According to SevenNet-0+D3(BJ) (machine-learned potential), ferroelectric lithium metaniobate in R3c has an elastic constant C44 of 45.99 GPa, a Poisson's ratio (Hill average) of 0.291, a longitudinal speed of sound in a polycrystal of 6.126 km/s, a transverse speed of sound in a polycrystal of 3.325 km/s and an elastic Debye temperature of 500.4 K. In the lab, it shows a C44 of 60 GPa (single crystal, constant field), a Poisson's ratio of 0.261 (trigonal, single crystal, 298 K, Hill average of single-crystal constants, adiabatic, ultrasonic pulse), a longitudinal speed of sound of 6.57 km/s (acoustic velocity for backward Brillouin scattering), a transverse speed of sound of 3.57 km/s and a Debye temperature of 560 K (calorimetric, approximate; same value from elastic constants). At the PBEsol level, Zn2Pt3Si in R-3m shows an elastic constant C44 of 35.41 GPa, a Poisson's ratio (Hill average) of 0.363, a longitudinal speed of sound in a polycrystal of 4.386 km/s, a transverse speed of sound in a polycrystal of 2.031 km/s and an elastic Debye temperature of 275.0 K. At the SevenNet-l3i5 (machine-learned potential) level, Ti7Ni6 in R-3m shows an elastic constant C44 of 18.56 GPa, a Poisson's ratio (Hill average) of 0.394, a longitudinal speed of sound in a polycrystal of 5.707 km/s, a transverse speed of sound in a polycrystal of 2.387 km/s and an elastic Debye temperature of 336.6 K. According to PBEsol, SrCa2NSb in P4/mmm has an elastic constant C44 of 42.22 GPa, a Poisson's ratio (Hill average) of 0.174, a longitudinal speed of sound in a polycrystal of 5.370 km/s, a transverse speed of sound in a polycrystal of 3.374 km/s and an elastic Debye temperature of 384.3 K. At the r2SCAN level, TlAlPo2 in I4/mcm shows an elastic constant C44 of 15.77 GPa, a Poisson's ratio (Hill average) of 0.269, a longitudinal speed of sound in a polycrystal of 2.302 km/s, a transverse speed of sound in a polycrystal of 1.293 km/s and an elastic Debye temperature of 132.3 K. According to EAM (force field), Pd2Ag7 in P-31m has an elastic constant C44 of 29.77 GPa, a Poisson's ratio (Hill average) of 0.357, a longitudinal speed of sound in a polycrystal of 3.796 km/s, a transverse speed of sound in a polycrystal of 1.791 km/s and an elastic Debye temperature of 235.9 K. According to PET-MAD-S 1.6 (machine-learned potential), ScPt2In in P4/mmm has an elastic constant C44 of 52.34 GPa and a Poisson's ratio (Hill average) of 0.388. At the EAM (force field) level, Ni2Cu3Al3 in P-62m shows an elastic constant C44 of 37.92 GPa, a Poisson's ratio (Hill average) of 0.410, a longitudinal speed of sound in a polycrystal of 4.394 km/s, a transverse speed of sound in a polycrystal of 1.715 km/s and an elastic Debye temperature of 240.2 K. At the PET-OMAD-S (machine-learned potential) level, Y3ZnGa3Ge2 in P-62m shows an elastic constant C44 of 45.66 GPa, a Poisson's ratio (Hill average) of 0.310, a longitudinal speed of sound in a polycrystal of 4.253 km/s, a transverse speed of sound in a polycrystal of 2.232 km/s and an elastic Debye temperature of 275.9 K. At the r2SCAN level, Li2ZnCdAs2 in P-4m2 shows an elastic constant C44 of 42.65 GPa, a Poisson's ratio (Hill average) of 0.217, a longitudinal speed of sound in a polycrystal of 4.653 km/s, a transverse speed of sound in a polycrystal of 2.797 km/s and an elastic Debye temperature of 345.9 K. According to PET-OMat-S (machine-learned potential), CaNiAgGe in P4/nmm has an elastic constant C44 of 8.22 GPa, a Poisson's ratio (Hill average) of 0.375, a longitudinal speed of sound in a polycrystal of 3.552 km/s, a transverse speed of sound in a polycrystal of 1.590 km/s and an elastic Debye temperature of 196.3 K. According to PET-OMat-S (machine-learned potential), Co7Pd2Ni5 in P3m1 has an elastic constant C44 of 58.40 GPa and a Poisson's ratio (Hill average) of 0.317. According to SevenNet-l3i5 (machine-learned potential), La3ZnAl3Si2 in P-62m has an elastic constant C44 of 37.29 GPa, a Poisson's ratio (Hill average) of 0.356, a longitudinal speed of sound in a polycrystal of 4.296 km/s, a transverse speed of sound in a polycrystal of 2.032 km/s and an elastic Debye temperature of 241.4 K. According to MACE-MPA-0 (machine-learned potential), WCr4 in I4/m has an elastic constant C44 of 84.16 GPa, a Poisson's ratio (Hill average) of 0.319, a longitudinal speed of sound in a polycrystal of 6.285 km/s, a transverse speed of sound in a polycrystal of 3.241 km/s and an elastic Debye temperature of 461.6 K. At the MACE-MPA-0 (machine-learned potential) level, Mn2Fe5Co in P-6m2 shows an elastic constant C44 of 56.40 GPa, a Poisson's ratio (Hill average) of 0.297, a longitudinal speed of sound in a polycrystal of 5.582 km/s, a transverse speed of sound in a polycrystal of 3.002 km/s and an elastic Debye temperature of 454.1 K. According to PET-OMAD-S (machine-learned potential), YTlSeTe in P-6m2 has an elastic constant C44 of 23.30 GPa, a Poisson's ratio (Hill average) of 0.274, a longitudinal speed of sound in a polycrystal of 3.076 km/s, a transverse speed of sound in a polycrystal of 1.716 km/s and an elastic Debye temperature of 182.5 K.